DFT results

ωB97X-D3(BJ) run on gaseous H3PO3, name: phosphonic acid finished: shortest P–O bond length = 1.464 angstrom, largest bond distance r(P–O) = 1.590 angstrom, O–H bond length = 0.965 angstrom, P–H bond length = 1.395 angstrom